Computed values

1. GeO in I4/m: r²SCAN+rVV10 absolute value of the nuclear quadrupole coupling constant of oxygen 5.94 MHz, highest zero-field quadrupole resonance frequency of the O nuclei 1.76 MHz
2. La₂Ni₃P₄Zn in P4̄m2: r2SCAN absolute value of the nuclear quadrupole coupling constant of zinc 1.26 MHz, highest zero-field quadrupole resonance frequency of the Zn nuclei 0.379 MHz